We ran DFT-LDA on tetragonal Al3InLa [I4mm] and found that its near-Fermi-level density of states (DOS, window half-width ≈ 0.2 eV) is 0.478 states/eV per atom.
When orthorhombic MnNb5 [Cmmm] is calculated with HSE06 hybrid DFT, the near-Fermi-level density of states (DOS, window half-width ≈ 0.2 eV) is 0.774 states/eV per atom, the G_H is 39.44 GPa, the E_Hill is 110.5 GPa, the Poisson's ratio ν_H in the Hill approximation is 0.402, the longitudinal acoustic velocity (polycrystalline average) is 5.269 km/s and the transverse sound velocity v_t of the polycrystalline aggregate is 2.137 km/s.
When orthorhombic Cu4BaAs2 [Cmmm] (under an applied pressure of 15 GPa) is calculated with HSE06 hybrid DFT, the near-Fermi-level density of states (DOS, window half-width ≈ 0.2 eV) is 0.246 states/eV per atom.
When tetragonal ZnPt2Au [I-4m2] ((001) biaxial strain, ε = -3%) is calculated with rVV10, the near-Fermi-level density of states (DOS, window half-width ≈ 0.2 eV) is 0.720 states/eV per atom and the average v_F is 3.923 10⁵ m/s.
When tetragonal Ni2IrNb3 [P4/mmm] (with the lattice vectors of Nb3IrPt2) is calculated with vdW-DF2, the near-Fermi-level density of states (DOS, window half-width ≈ 0.2 eV) is 1.154 states/eV per atom.
When trigonal Ga2AlPd2Y [P-3m1] is calculated with WC, the near-Fermi-level density of states (DOS, window half-width ≈ 0.2 eV) is 0.486 states/eV per atom.
We ran PBEsol+D3 on BaAu2AgZn2 [P-3m1] and found that its near-Fermi-level density of states (DOS, window half-width ≈ 0.2 eV) is 0.295 states/eV per atom.
When tetragonal GaRhZr4 [I422] is calculated with vdW-DF-C09, the near-Fermi-level density of states (DOS, window half-width ≈ 0.2 eV) is 0.879 states/eV per atom.